First-principles data

According to r2SCAN+rVV10, the etch step (*N)3SiF + HF(g) → (*N)2SiF2 + *NH (HF breaking the Si-N back bond) on β-phase Si3N4 (10-10) surface functionalized with NH2 at 4.5 groups/nm² and NH at 4.5 groups/nm² (1.32 nm² cell) has a μ_⊥(products adsorbed) − μ_⊥(initial surface) per cell, positive toward the vacuum of -0.01 e Å. According to r2SCAN+rVV10, the reaction O-SnI3* + H2O → O-SnI2(OH)* + HI (co-reactant's ligand exchange; following O-H* + SnI4 → O-SnI3* + HI; the grafted Sn is bonded to one O and one OH of the surface) on hydroxylated rutile SnO2(110), with 4.7 terminal OH and 4.7 bridging OH per nm² (1.29 nm² cell) (remark: sensitive to the slab's thickness; the saddle may be that of another motion) has a change in the slab's outward dipole per supercell on going from the initial surface to the saddle point of 0.04 e Å. At the r2SCAN+rVV10 level, the reaction InCH3(g) → InCH3* (adsorption of a growth species) on clean AlAs(001)-c(4×4)β (1.28 nm² cell) (remark: a bond of the slab itself opens) shows a change in the cell's outward dipole (with the molecule adsorbed, from the slab before adsorption) of 0.05 e Å. According to r2SCAN+rVV10, the etch step (*Si)3SiBr + NH3(g) → (*Si)3Si(NH2) + HBr(g) (NH3 replacing Br) on (111)-oriented silicon in which every top surface atom carries one Br atom (1.15 nm² cell) has a post-reaction outward dipole of the simulation cell minus that of the pre-reaction surface (any gas-phase product excluded) of 0.09 e Å. According to r2SCAN+rVV10, the etch step (*Ge)(*GeH)2GeBr + HBr(g) → (*Ge)(*GeH)GeBr2 + *GeH2 (HBr breaking the Ge-Ge chain bond) on Ge(110), with one H on each top Ge atom (1.36 nm² cell) has a post-reaction outward dipole of the simulation cell minus that of the pre-reaction surface (any gas-phase product excluded) of -0.16 e Å. At the r2SCAN+rVV10 level, the reaction Ta(NtBu)(NEt2)3 → Ta(NtBu)(NEt2)2* + NEt2* (dissociative adsorption) on bare α-Al2O3(0001) (1.37 nm² cell) shows a change in the supercell's outward dipole moment upon forming the adsorbed products from the surface before the step of 0.29 e Å. According to r2SCAN+rVV10, a neutral Al atom on Si's site in H-covered Si(001)-2×1 (2.36 nm² cell) (remark: a state is metallic, and so sensitive to the k-mesh) has a change in the cell's outward dipole (with Al in the second atomic layer, from the slab with Al in the ninth atomic layer) of -0.39 e Å and a change in the cell's outward dipole (with Al in the fourth atomic layer (between the dimer rows), from the slab with Al in the ninth atomic layer) of -0.31 e Å. According to r2SCAN+rVV10, the reaction Bi(CH3)3(g) → Bi(CH3)2* + CH3* (dissociative adsorption; Bi(CH3)2 goes to the In atom and CH3 to the P atom) at the two atoms of one dimer (bare In and bare P) on clean InP(001)-2×4 mixed-dimer model (2.77 nm² cell) has a change in the slab's outward dipole per supercell on going from the initial surface to the saddle point of 0.19 e Å and a change in the supercell's outward dipole moment upon forming the adsorbed products from the surface before the step of 0.15 e Å. At the r2SCAN+rVV10 level, the reaction O-H* + TaCl5 → O-TaCl4* + HCl (first ligand exchange) on monoclinic ZrO2(001) bearing 7.5 bridging OH per nm² (hydroxylated) (1.07 nm² cell) shows a post-step minus pre-step surface dipole moment per cell (outward positive, any released gas excluded) of -0.32 e Å. According to r2SCAN+rVV10, the etch step (*Ge)2(*GeH)Si(OH) + HF(g) + H2O(g) → (*Ge)2SiF(OH) + *GeH2 + H2O(g) (HF breaking the Si-Ge dimer bond, with H2O as the proton's relay) on slab of Si0.5Ge0.5(100) with OH and H bonded to the Si and Ge atoms of each dimer, respectively, on alternating sides of the row (at the Si that starts bonded to O at 1.66, Ge at 2.39, Ge at 2.39 and Ge at 2.46 Å, whose 2.46 Å bond breaks, 1.22 nm² cell) (remark: one random arrangement of the alloy) has a post-reaction outward dipole of the simulation cell minus that of the pre-reaction surface (any gas-phase product excluded) of -0.35 e Å. According to r2SCAN+rVV10, the reaction Ta-O-H* + SiH3(NiPr2) → Ta-O-SiH3* + HNiPr2 (next cycle's ligand exchange; following O-H* + TaCl5 → O-TaCl4* + HCl and then O-TaCl4* + H2O → O-TaCl3(OH)* + HCl and then O-TaCl3(OH)* + H2O → O-TaCl2(OH)2* + HCl and then O-TaCl2(OH)2* + H2O → O-TaCl(OH)3* + HCl and then O-TaCl(OH)3* + H2O → O-Ta(OH)4* + HCl; the grafted Ta is bonded to one O and one OH of the surface) on SiO2(101) (α-cristobalite, 4.9 single silanols/nm²) (1.63 nm² cell) (remark: the saddle covers only a later part of the step) has a change in the slab's outward dipole per supercell on going from the initial surface to the saddle point of 0.18 e Å. According to r2SCAN+rVV10, a neutral N atom on Si's site in H-terminated Si(001)-(2×1) slab with both in-plane lattice constants changed by −3.0% (2.22 nm² cell) (remark: includes a rearrangement of the surface; the dopant has lost some of that site's bonds) has a change in the cell's outward dipole (with N in the second atomic layer, from the slab with N in the ninth atomic layer) of 0.04 e Å. At the r2SCAN+rVV10 level, the etch step *GaCl2 + HCl(g) → *GaCl2-Cl + H (on 1 As), where Cl is shared with Ga (HCl splitting its H-Cl bond; once the site has reacted with 2 HCl) on (110) face of In0.5Ga0.5As with no preadsorbed species (1.46 nm² cell) (remark: the alloy is an ordered stand-in; the reference surface relaxed to a lower form; the site starts with other ligands than the equation's) shows a μ_⊥(products adsorbed) − μ_⊥(initial surface) per cell, positive toward the vacuum of -0.02 e Å. According to r2SCAN+rVV10, the etch step *AsH + HF(g) → F (on 1 In) + *AsH-H (HF splitting its H-F bond; once the site has reacted with 1 HF) on (110) face of InAs with no preadsorbed species (1.57 nm² cell) (remark: the product is barely a minimum) has a μ_⊥(products adsorbed) − μ_⊥(initial surface) per cell, positive toward the vacuum of -0.03 e Å. According to r2SCAN+rVV10, the etch step *La + *OH + HF(g) → *La-F + H2O(g) (HF turning OH into H2O) on hydroxylated hexagonal La2O3(0001), with 10.0 OH per nm² (1.20 nm² cell) (remark: the surface has many forms, and lower ones may exist; the surface is metastable, as it has a lower form) has a post-reaction outward dipole of the simulation cell minus that of the pre-reaction surface (any gas-phase product excluded) of -0.01 e Å. At the r2SCAN+rVV10 level, a neutral P atom on Si's site in clean Si(001)-2×1, strained by +1.5% in its plane (2.44 nm² cell) (remark: the reference's carrier lies at the surface, so it depends on that one's depth) shows a change in the cell's outward dipole (with P in the sixth atomic layer, from the slab with P in the ninth atomic layer) of 0.33 e Å.